crystal & space group & system & theory & remark & result \\
\hline
AgPdAu$_{6}$ & I4/mmm, no. 139 & - & PBEsol & - & wavenumber of the lowest-lying optical phonon at the Brillouin zone centre (negative if imaginary) 62.58 cm-1 \\
Sn$_{6}$S$_{5}$Se & C2/m, no. 12 & - & r2SCAN & without LO-TO splitting & highest optical phonon frequency at Γ 209 cm-1 \\
1T-hafnium(IV) selenide & - & - & LDA & - & wavenumber of the lowest-lying optical phonon at the Brillouin zone centre (negative if imaginary) 94.09 cm-1 \\
Ca2As2O7 & C2/m & on the lattice of Ca2Ta2O7 & HISS & - & calculated band gap E$_{g}$ 6.04 eV \\
CoMn & Pm$\bar{3}$m, no. 221 & - & mBEEF & - & density of electronic states g(E) within roughly 0.4 eV on either side of the Fermi level 0.757 states/eV per atom; spin polarisation near the Fermi level 63.32 %; maximum spin magnetic moment on a single atom 3.154 Bohr magnetons \\
B$_{2}$AsP & Cm, no. 8 & - & r2SCAN & - & static dielectric constant ε$_{0}$ 9.0 \\
K2AuBi & Cmcm & - & r²SCAN+D3(BJ) & - & highest zone-center phonon frequency of the computed cell 155.8 cm-1 \\
LiYPdSn & F$\bar{4}$3m, no. 216 & - & PBEsol & - & electron effective mass 0.63 m0 \\
K$_{2}$NaIrH$_{6}$ & Fm$\bar{3}$m, no. 225 & (110) in-plane biaxial strain of -1.6% & r2SCAN & - & crystal density 3.948 g/cm³; mean nearest-neighbour (NN) spacing 1.963 angstrom; minimum first-shell coordination distance d$_{min}$ of Ir 1.678 angstrom; d$_{max}$ from Ir to its first coordination shell 1.680 angstrom; ε$_{zz}$ (z normal to the (110) plane) 0.844 % \\
Ta$_{6}$VCr$_{2}$Co$_{3}$ & Immm, no. 71 & - & MACE-MPA-0 (machine-learned potential) & - & polycrystalline shear modulus in the Voigt-Reuss-Hill approximation 77.95 GPa; VRH Young's modulus 210.8 GPa; highest zone-center phonon frequency of the computed cell 240.2 cm-1; Ta$_{2}$CrCo–Ta$_{2}$VCo mixing energy (Fm$\bar{3}$m endmembers as reference) 6.117 meV/atom; Poisson's ratio (Hill) 0.352; longitudinal wave velocity of the polycrystalline aggregate 5.057 km s⁻¹ \\
Rb$_{2}$SrCd$_{2}$S$_{4}$ & C2/m, no. 12 & - & PET-OMAD-S (machine-learned potential) & - & wavenumber of the lowest-lying optical phonon at the Brillouin zone centre (negative if imaginary) 43.79 cm-1 \\
CsAgPo & P4/nmm & +3% biaxial strain in the (001) plane, other dimensions held & CAM-B3LYP+SOC & without LO-TO splitting & highest optical phonon frequency at Γ 76 cm-1 \\
Y$_{2}$ScAg$_{3}$O$_{6}$ & C2/m, no. 12 & - & HSE06 & - & calculated band gap E$_{g}$ 3.72 eV \\
BaSrF$_{4}$ & P4/mmm, no. 123 & periodic 1/1 multilayer & PBEsol & - & mean atomic volume 17.6 Å^3/atom \\
Zn$_{4}$SSe$_{2}$Te & Amm2, no. 38 & - & LDA & - & mean atomic volume 22.4 Å^3/atom \\
IrPb & Cmcm, no. 63 & - & PBEsol & - & crystal density 16.02 g/cm³; mean nearest-neighbour (NN) spacing 2.766 angstrom; unit cell dimension a 4.138 angstrom; cell length b 7.142 angstrom; c 5.605 angstrom; average Pb-site bond length (8 nearest neighbors) 2.993 angstrom \\